[r2SCAN] amorphous InGaZnO4 quenched at 270 K/ps, Ga atom (neighbours O at 1.83, 1.87, 1.89 and 1.91 Å; nearest metal In at 2.79 Å; 3.52 Å from the defect) at interstitial H (charge +1; as a hydroxyl; nearest metals In at 2.7 Å, Zn at 2.8 Å, In at 2.8 Å, In at 3.1 Å and In at 3.1 Å) (remark: such values missed their lab check; a learned potential made the glass; includes a lasting rearrangement of the glass): quadrupole coupling C_Q of ⁷¹Ga = 17.8 MHz, field-gradient asymmetry η = 0.43